Relaxed structures from a DFT study of an ordered monolayer of the amine C8H19N (R-NH2 → RNH2*, R = octyl) on bare α-Al2O3(1-102)

They can include metastable forms, forms that only their symmetry keeps from distorting, and reference structures, such as a clean host or a free molecule. Many lattices were held, and may come from another functional. Learned potentials proposed many of the starting structures, and made any amorphous part.

A slab (12 Al, 8 C, 19 H, 1 N and 18 O atoms), relaxed in rev-vdW-DF2 with the first 10 atoms held:
58
Lattice="4.1846 -2.2544 0 2.4292 4.5089 0 0 0 42" pbc="T T F"
O 1.942 0.214 1
O 2.412 2.869 1
Al 1.066 1.7 1.405
Al 4.136 2.955 1.405
O 3.613 -1.349 1.92
O 4.373 1.151 1.92
Al 2.884 0.315 2.686
Al 6.163 1.457 2.686
O 1.775 1.754 3.135
O 3.791 3.577 3.135
O 3.475 -0.105 4.429
O 5.488 1.719 4.427
Al 5.29 -0.199 4.822
Al 4.409 3.176 4.819
O 1.231 0.343 5.533
O 2.911 2.348 5.538
Al 3.036 0.636 6.238
Al 2.174 4.018 6.262
O 2.839 -1.287 6.625
O 4.85 0.547 6.624
O 2.346 0.92 7.923
O 2.768 3.611 7.966
Al 2.151 -1.039 8.358
Al 5.456 0.14 8.363
O 3.968 -0.708 9.116
O 4.707 1.771 9.134
Al 3.096 0.972 9.622
Al 2.4 4.264 9.85
O 1.766 -0.212 10.126
O 2.215 2.435 10.124
H 2.555 -1.327 11.217
N 3.402 -1.833 11.6
H 4.944 -0.398 11.587
H 5.524 1.923 12.226
C 4.252 -0.851 12.325
H 3.619 -0.05 12.755
H 1.408 -0.125 13.025
H 2.614 2.033 13.224
C 0.885 0.759 13.435
C 1.899 1.743 14.02
H 0.215 0.388 14.236
H 5.56 0.422 14.31
H 3.139 0.244 14.977
H 4.432 2.41 14.957
C 2.656 1.207 15.234
C 3.707 2.18 15.765
H 1.934 0.97 16.041
H 3.222 3.144 16.009
H 3.806 -1.645 16.697
H 4.948 0.704 16.757
C 4.46 1.67 16.994
C 5.51 2.655 17.507
H 2.594 -0.886 17.728
H 3.737 1.449 17.803
H 2.565 3.449 18.552
C 6.25 2.158 18.747
H 0.406 0.621 19.075
H 5.554 2.005 19.588

A slab (12 Al, 8 C, 19 H, 1 N and 18 O atoms), relaxed in rev-vdW-DF2 with the first 10 atoms held:
58
Lattice="4.1846 -2.2544 0 2.4292 4.5089 0 0 0 42" pbc="T T F"
O 1.942 0.214 1
O 2.412 2.869 1
Al 1.066 1.7 1.405
Al 4.136 2.955 1.405
O 3.613 -1.349 1.92
O 4.373 1.151 1.92
Al 2.884 0.315 2.686
Al 6.163 1.457 2.686
O 1.775 1.754 3.135
O 3.791 3.577 3.135
O 3.475 -0.105 4.427
O 5.488 1.72 4.428
Al 5.285 -0.206 4.819
Al 4.412 3.183 4.822
O 1.233 0.343 5.538
O 2.911 2.346 5.531
Al 2.164 4.014 6.236
Al 3.034 0.646 6.261
O 2.847 -1.283 6.623
O 4.851 0.538 6.622
O 2.782 3.589 7.92
O 2.369 0.921 7.965
Al 2.176 -1.005 8.366
Al 5.438 0.1 8.354
O 3.954 -0.731 9.121
O 4.717 1.795 9.121
Al 2.421 4.248 9.615
Al 3.112 0.966 9.842
O 1.695 -0.201 10.113
O 2.156 2.488 10.135
H 5.036 0.445 11.227
N 4.057 0.63 11.6
H 3.585 -1.394 11.719
H 4.077 1.485 12.17
C 3.635 -0.53 12.406
H 2.6 -0.38 12.753
H 1.434 1.437 13.189
H 2.708 3.756 13.334
C 4.577 -0.866 13.558
C 0.116 -0.001 14.133
H 4.49 -0.099 14.353
H 5.66 2.173 14.411
H 2.046 -0.221 15.091
H 3.379 2.019 15.064
C 0.977 -0.346 15.349
C 3.171 2.748 15.874
H 2.098 2.621 16.116
H 0.779 0.383 16.159
H 3.981 0.257 16.8
H 5.085 2.517 16.865
C 4.01 2.395 17.102
C 3.761 0.976 17.613
H 2.685 0.854 17.837
H 3.799 3.12 17.913
H 5.665 0.734 18.651
C 4.586 0.626 18.85
H 4.406 -0.411 19.177
H 4.337 1.291 19.692

A slab (12 Al, 8 C, 19 H, 1 N and 18 O atoms), relaxed in rev-vdW-DF2 with the first 10 atoms held:
58
Lattice="4.1846 -2.2544 0 2.4292 4.5089 0 0 0 42" pbc="T T F"
O 1.942 0.214 1
O 2.412 2.869 1
Al 1.066 1.7 1.405
Al 4.136 2.955 1.405
O 3.613 -1.349 1.92
O 4.373 1.151 1.92
Al 2.884 0.315 2.686
Al 6.163 1.457 2.686
O 1.775 1.754 3.135
O 3.791 3.577 3.135
O 3.475 -0.105 4.429
O 5.487 1.719 4.427
Al 5.29 -0.199 4.822
Al 4.408 3.176 4.819
O 1.23 0.342 5.532
O 2.911 2.348 5.538
Al 3.036 0.636 6.238
Al 2.172 4.018 6.262
O 2.839 -1.287 6.624
O 4.85 0.547 6.623
O 2.342 0.92 7.921
O 2.768 3.611 7.967
Al 2.152 -1.038 8.356
Al 5.453 0.139 8.366
O 3.967 -0.707 9.114
O 4.703 1.771 9.127
Al 3.091 0.975 9.619
Al 2.403 4.265 9.838
O 1.768 -0.214 10.126
O 2.207 2.433 10.128
H 2.586 -1.28 11.222
N 5.791 2.599 11.578
H 4.879 -0.517 11.963
H 5.365 1.775 12.016
C 4.229 -1.199 12.544
H 0.716 0.306 12.995
H 2.922 0.406 13.203
C 3.451 -0.464 13.64
H 4.099 2.817 13.632
H 4.173 -0.054 14.373
C 4.879 3.133 14.353
H 5.395 2.202 14.664
H 1.285 0.197 15.293
H 2.395 2.56 15.372
C 1.759 -0.763 15.571
C 3.139 2.802 16.158
H 2.513 -0.514 16.344
H 3.622 1.838 16.411
H 4.812 -0.105 17.117
H 6.112 2.047 17.153
C 2.411 3.334 17.392
C 1.361 2.357 17.92
H 1.846 1.387 18.138
H 3.145 3.555 18.191
H 4.319 1.568 18.975
C 4.82 0.604 19.167
H 4.054 -0.111 19.507
H 5.527 0.759 19.999

A slab (36 Al, 16 C, 38 H, 2 N and 54 O atoms), relaxed in rev-vdW-DF2 with the first 30 atoms held:
146
Lattice="12.5537 -6.7633 0 2.4292 4.5089 0 0 0 42" pbc="T T F"
O 10.311 -4.295 1
O 6.126 -2.041 1
O 10.781 -1.64 1
O 1.942 0.214 1
O 6.597 0.615 1
O 2.412 2.869 1
Al 9.435 -2.809 1.405
Al 12.505 -1.554 1.405
Al 5.251 -0.554 1.405
Al 8.32 0.701 1.405
Al 1.066 1.7 1.405
Al 4.136 2.955 1.405
O 11.982 -5.858 1.92
O 7.798 -3.603 1.92
O 12.742 -3.358 1.92
O 3.613 -1.349 1.92
O 8.558 -1.104 1.92
O 4.373 1.151 1.92
Al 11.253 -4.194 2.686
Al 14.532 -3.052 2.686
Al 7.069 -1.94 2.686
Al 10.348 -0.797 2.686
Al 2.884 0.315 2.686
Al 6.163 1.457 2.686
O 10.144 -2.755 3.135
O 12.16 -0.932 3.135
O 5.96 -0.501 3.135
O 7.975 1.322 3.135
O 1.775 1.754 3.135
O 3.791 3.577 3.135
O 11.846 -4.612 4.428
O 13.857 -2.791 4.429
O 7.657 -2.359 4.429
O 9.672 -0.532 4.428
O 3.476 -0.107 4.432
O 5.486 1.718 4.432
Al 9.465 -2.454 4.816
Al 12.783 -1.331 4.816
Al 5.29 -0.205 4.823
Al 8.592 0.929 4.824
Al 1.106 2.053 4.823
Al 4.408 3.179 4.822
O 9.603 -4.163 5.529
O 11.281 -2.158 5.529
O 5.415 -1.914 5.54
O 7.096 0.09 5.534
O 1.231 0.342 5.532
O 2.911 2.345 5.537
Al 11.405 -3.863 6.235
Al 10.539 -0.487 6.235
Al 3.041 0.633 6.249
Al 7.214 -1.611 6.262
Al 6.345 1.76 6.253
Al 2.175 4.015 6.256
O 11.217 -5.789 6.613
O 13.213 -3.955 6.629
O 7.039 -3.538 6.631
O 9.035 -1.705 6.615
O 2.831 -1.288 6.633
O 4.855 0.531 6.634
O 10.696 -3.576 7.929
O 11.171 -0.923 7.927
O 2.355 0.931 7.924
O 6.967 1.351 7.93
O 6.576 -1.344 7.969
O 2.748 3.631 7.962
Al 10.571 -5.561 8.339
Al 9.581 -2.119 8.341
Al 13.831 -4.365 8.376
Al 6.356 -3.249 8.385
Al 2.121 -1.016 8.374
Al 5.475 0.087 8.379
O 12.314 -5.201 9.124
O 8.153 -2.99 9.146
O 13.059 -2.723 9.148
O 3.96 -0.721 9.13
O 8.924 -0.465 9.129
O 4.707 1.787 9.132
Al 11.448 -3.517 9.63
Al 10.809 -0.26 9.626
Al 3.098 0.969 9.649
Al 6.592 1.993 9.663
Al 7.289 -1.276 9.89
Al 2.408 4.268 9.877
O 10.101 -4.686 10.146
O 5.886 -2.462 10.119
O 10.574 -2.031 10.14
O 1.762 -0.202 10.098
O 6.343 0.235 10.111
O 2.196 2.442 10.103
H 9.187 -1.926 11.241
H 10.945 -5.831 11.314
N 11.799 -6.349 11.641
H 13.178 -4.775 11.603
N 8.261 -1.579 11.612
H 8.336 0.513 11.863
H 7.833 -2.343 12.143
H 13.939 -2.61 12.257
C 12.694 -5.408 12.371
H 10.641 -0.239 12.385
C 8.474 -0.389 12.486
H 1.593 -0.213 12.5
H 2.817 1.933 12.476
H 12.103 -4.767 13.053
C 1.244 0.623 13.131
H 7.675 -0.382 13.246
C 9.849 -0.366 13.154
H 10.22 -2.494 13.331
H 5.238 1.865 13.306
C 2.435 1.533 13.434
H 3.81 -0.121 13.646
H 7.472 -3.975 13.798
H 12.32 -1.231 13.938
C 10.194 -1.602 13.987
H 2.106 2.412 14.025
H 0.843 0.189 14.068
C 3.563 0.818 14.18
H 5.169 -2.518 14.254
C 4.831 1.661 14.317
H 9.396 -1.786 14.733
C 11.542 -1.46 14.695
H 4.574 2.649 14.745
H 11.985 -3.575 14.82
H 6.146 0.004 14.778
H 3.208 0.515 15.186
C 5.911 1.009 15.18
C 7.194 1.835 15.274
H 14.079 -2.261 15.366
H 11.512 -0.581 15.368
C 11.967 -2.695 15.491
H 4.518 -1.668 15.656
H 8.524 0.188 15.818
C 13.34 -2.535 16.144
H 6.754 -2.707 16.19
H 5.512 0.841 16.2
C 8.259 1.2 16.168
H 1.276 2.121 16.178
H 11.207 -2.92 16.264
H 3.407 3.413 16.676
H 13.316 -1.68 16.847
C 13.832 -3.784 16.877
H 7.899 1.106 17.206
C 2.678 3.162 17.466
H 13.118 -4.046 17.68
H 3.033 2.249 17.97
H 2.694 3.982 18.202

A slab (36 Al, 16 C, 38 H, 2 N and 54 O atoms), relaxed in rev-vdW-DF2 with the first 30 atoms held:
146
Lattice="12.5537 -6.7633 0 2.4292 4.5089 0 0 0 42" pbc="T T F"
O 10.311 -4.295 1
O 6.126 -2.041 1
O 10.781 -1.64 1
O 1.942 0.214 1
O 6.597 0.615 1
O 2.412 2.869 1
Al 9.435 -2.809 1.405
Al 12.505 -1.554 1.405
Al 5.251 -0.554 1.405
Al 8.32 0.701 1.405
Al 1.066 1.7 1.405
Al 4.136 2.955 1.405
O 11.982 -5.858 1.92
O 7.798 -3.603 1.92
O 12.742 -3.358 1.92
O 3.613 -1.349 1.92
O 8.558 -1.104 1.92
O 4.373 1.151 1.92
Al 11.253 -4.194 2.686
Al 14.532 -3.052 2.686
Al 7.069 -1.94 2.686
Al 10.348 -0.797 2.686
Al 2.884 0.315 2.686
Al 6.163 1.457 2.686
O 10.144 -2.755 3.135
O 12.16 -0.932 3.135
O 5.96 -0.501 3.135
O 7.975 1.322 3.135
O 1.775 1.754 3.135
O 3.791 3.577 3.135
O 11.844 -4.616 4.43
O 13.854 -2.789 4.429
O 7.661 -2.358 4.427
O 9.672 -0.537 4.428
O 3.475 -0.104 4.427
O 5.489 1.723 4.427
Al 9.475 -2.457 4.823
Al 12.773 -1.329 4.822
Al 5.285 -0.199 4.816
Al 8.598 0.923 4.816
Al 1.104 2.048 4.821
Al 4.408 3.183 4.823
O 9.597 -4.167 5.534
O 11.277 -2.164 5.539
O 5.421 -1.908 5.53
O 7.097 0.097 5.53
O 1.232 0.341 5.537
O 2.912 2.346 5.531
Al 11.407 -3.876 6.248
Al 14.713 -2.747 6.244
Al 7.22 -1.608 6.237
Al 6.357 1.768 6.237
Al 10.54 -0.497 6.26
Al 3.033 0.645 6.255
O 11.198 -5.798 6.629
O 13.222 -3.979 6.628
O 7.032 -3.536 6.617
O 9.028 -1.704 6.63
O 2.854 -1.282 6.628
O 4.854 0.549 6.617
O 10.72 -3.585 7.924
O 6.518 -1.319 7.931
O 6.99 1.34 7.928
O 2.78 3.608 7.919
O 11.115 -0.889 7.966
O 2.393 0.917 7.958
Al 6.389 -3.303 8.347
Al 5.404 0.139 8.347
Al 10.491 -5.532 8.37
Al 9.636 -2.122 8.378
Al 2.172 -0.992 8.376
Al 1.281 2.344 8.369
O 12.328 -5.235 9.122
O 8.129 -2.952 9.123
O 13.069 -2.73 9.122
O 3.968 -0.73 9.146
O 8.878 -0.471 9.147
O 4.735 1.797 9.118
Al 7.263 -1.251 9.637
Al 6.629 1.998 9.63
Al 2.407 4.247 9.646
Al 11.458 -3.547 9.654
Al 10.776 -0.267 9.857
Al 3.113 0.988 9.852
O 10.133 -4.732 10.096
O 10.548 -2.085 10.122
O 1.702 -0.202 10.094
O 6.374 0.233 10.131
O 2.156 2.492 10.1
O 5.922 -2.428 10.155
H 7.001 -3.423 11.407
H 4.928 0.341 11.4
N 7.791 -4.065 11.642
N 4.001 0.756 11.644
H 8.128 -1.333 11.848
H 8.615 -3.496 11.873
H 4.176 1.693 12.03
H 2.866 -0.939 12.065
H 1.638 1.378 12.291
C 3.216 -0.048 12.614
H 10.446 -1.394 12.653
H 7.812 0.2 12.659
C 8.372 -0.748 12.757
C 9.867 -0.461 12.762
H 2.921 3.761 12.76
H 5.995 -2.109 13.109
C 2.008 0.742 13.115
H 11.959 -5.323 13.488
H 3.848 -0.379 13.452
C 0.869 -0.147 13.61
H 10.139 0.001 13.728
H 13.006 -2.838 13.754
H 2.329 1.425 13.925
H 8.361 -2.507 14.034
C 6.367 -1.634 14.038
C 7.888 -1.507 13.989
H 5.939 -0.613 14.04
C 12.282 -6.092 14.217
H 6.351 1.618 14.418
H 3.671 3.641 14.366
C 13.498 -2.407 14.647
H 9.783 -5.19 14.879
H 10.675 -2.633 14.916
H 8.231 -0.979 14.897
H 12.669 -5.535 15.093
H 8.688 1.084 15.247
H 13.834 -3.268 15.258
C 5.855 -2.396 15.26
C 6.759 2.062 15.349
H 3.933 -1.415 15.39
C 12.489 -1.588 15.452
H 4.265 0.884 15.696
C 11.22 -2.348 15.835
H 6.256 -1.929 16.181
H 11.495 -3.299 16.327
H 10.061 -0.56 16.314
H 12.98 -1.221 16.375
H 6.607 0.249 16.517
C 4.704 1.291 16.624
C 6.231 1.288 16.554
H 4.318 2.317 16.745
C 10.31 -1.538 16.759
H 9.364 -2.062 16.97
H 4.328 0.689 17.466
H 6.647 1.728 17.48
H 10.807 -1.34 17.722

A slab (36 Al, 16 C, 38 H, 2 N and 54 O atoms), relaxed in rev-vdW-DF2 with the first 30 atoms held:
146
Lattice="-5.94 9.0178 0 -6.6137 -2.2544 0 0 0 42" pbc="T T F"
O -4.201 0.615 1
O -2.243 2.468 1
O -8.386 2.869 1
O -6.427 4.723 1
O -10.612 6.977 1
O -5.957 7.378 1
Al -5.548 -0.554 1.405
Al -2.478 0.701 1.405
Al -6.662 2.955 1.405
Al -3.119 3.955 1.405
Al -10.847 5.209 1.405
Al -7.303 6.209 1.405
O -7.185 -1.349 1.92
O -6.425 1.151 1.92
O -4.756 3.16 1.92
O -8.941 5.415 1.92
O -3.996 5.66 1.92
O -8.181 7.914 1.92
Al -7.914 0.315 2.686
Al -4.635 1.457 2.686
Al -8.82 3.712 2.686
Al -5.485 4.824 2.686
Al -9.669 7.078 2.686
Al -6.391 8.221 2.686
O -4.839 -0.501 3.135
O -2.823 1.323 3.135
O -9.023 1.754 3.135
O -7.008 3.577 3.135
O -11.192 5.831 3.135
O -6.594 6.263 3.135
O -7.322 -0.106 4.432
O -5.311 1.717 4.429
O -9.495 3.975 4.429
O -4.893 4.405 4.427
O -9.08 6.66 4.428
O -7.068 8.486 4.428
Al -5.506 -0.199 4.824
Al -2.209 0.928 4.823
Al -6.387 3.176 4.817
Al -3.08 4.301 4.82
Al -10.572 5.44 4.821
Al -7.271 6.565 4.817
O -3.702 0.094 5.541
O -7.887 2.346 5.533
O -2.955 2.596 5.535
O -7.136 4.855 5.528
O -5.459 6.861 5.528
O -11.32 7.109 5.537
Al -7.752 0.633 6.246
Al -8.631 4.021 6.234
Al -5.338 5.157 6.233
Al -6.203 8.533 6.241
Al -4.446 1.757 6.263
Al -9.525 7.409 6.264
O -5.941 0.539 6.638
O -1.349 0.97 6.633
O -5.524 3.228 6.616
O -3.524 5.059 6.622
O -9.705 5.48 6.629
O -7.705 7.308 6.618
O -8.455 0.932 7.92
O -8.009 3.604 7.924
O -6.028 5.44 7.93
O -5.583 8.112 7.923
O -4.226 -1.34 7.966
O -3.858 1.376 7.965
Al -9.557 2.368 8.346
Al -6.185 3.465 8.341
Al -7.145 6.896 8.349
Al -5.296 0.124 8.403
Al -2.067 1.229 8.375
Al -10.367 5.782 8.379
O -6.836 -0.703 9.137
O -1.886 -0.464 9.13
O -6.109 1.788 9.132
O -4.428 3.819 9.121
O -10.266 4.044 9.137
O -8.589 6.019 9.146
Al -7.713 0.982 9.634
Al -8.363 4.237 9.647
Al -5.282 5.508 9.647
Al -5.94 8.777 9.629
Al -4.228 2.031 9.863
Al -9.439 7.723 9.902
O -4.436 0.212 10.121
O -2.438 2.078 10.106
O -8.599 2.474 10.104
O -6.637 4.331 10.143
O -10.847 6.548 10.119
O -6.185 6.983 10.11
H -7.527 7.084 11.257
H -5.849 3.16 11.36
H -2.327 0.562 11.613
N -5.055 2.531 11.633
H -3.757 4.876 11.553
N -8.433 7.48 11.625
H -5.437 1.626 11.935
H -8.86 6.788 12.249
C -2.222 -0.26 12.342
H -5.981 8.711 12.259
C -4.073 4.63 12.587
H -3.229 2.647 12.665
C -4.225 3.118 12.711
H -5.035 5.131 12.807
H -7.488 -0.26 12.89
H -9.697 4.933 12.877
C -0.849 -0.158 13.005
H -3.018 -0.115 13.095
H -8.609 2.582 13.084
C -9.584 2.864 13.528
H -5.165 -0.781 13.551
C -7.309 -1.039 13.659
H -4.663 2.887 13.698
C -9.596 4.364 13.824
H -6.648 8.057 13.753
H -7.472 4.781 13.904
C -5.958 -0.782 14.324
H -1.498 1.35 14.41
H -6.265 1.36 14.416
H -10.5 4.611 14.416
H -3.04 4.577 14.492
H -8.65 6.947 14.545
C -8.341 4.792 14.593
H -3.834 0.983 14.944
H -5.715 -1.61 15.017
C -5.949 0.541 15.095
C -8.434 6.151 15.284
H -8.122 4.025 15.362
H -6.302 6.503 15.368
C -4.608 0.896 15.732
H -6.724 0.497 15.884
H -5.037 3.012 15.907
H -9.298 6.147 15.977
H -1.489 -0.342 16.052
C -7.165 6.508 16.061
H -2.559 2.766 16.29
H -4.28 0.067 16.387
C -4.648 2.194 16.543
H -6.963 5.711 16.801
C -7.251 7.859 16.77
C -3.282 2.588 17.104
H -6.324 8.09 17.319
H -5.376 2.082 17.367
H -8.082 7.872 17.495
H -2.871 1.789 17.744
H -3.338 3.506 17.708
